According to rev-vdW-DF2, TiSnSSe3 in Pm has an E_f of -0.7 eV atom⁻¹.

According to DFT (r2SCAN), Ba₂Ca₇ intermetallic in P3̄1m has an E_f of 0.0 eV atom⁻¹.

At the rVV10 level, a 2D sheet of hafnium zirconium titanium sulfide (HfZrTiS₆) in Cm (layer number N = 1) shows an E_f of -1.5 eV atom⁻¹.

According to DFT (PBEsol), cobalt manganese sulfide (CoMn₂S₄) in C2/m (remark: not the ground state) has an E_f of -0.7 eV atom⁻¹.

According to r²SCAN-L, Mg2RuGa in P63/mmc (remark: doubtful: it includes the strain energy of another functional's geometry) has an E_f of -0.2 eV atom⁻¹.

According to r²SCAN+D3(BJ), indium aluminum arsenide (In₂AlAs₃) in C2 has an E_f of -0.4 eV atom⁻¹.

According to DFT (PBEsol), SrSnS2 in P21/m has an E_f of -1.3 eV atom⁻¹.

According to MS-B86bl, Ti2Te3 in C2/m (remark: doubtful: it includes the strain energy of another functional's geometry) has an E_f of -0.7 eV atom⁻¹.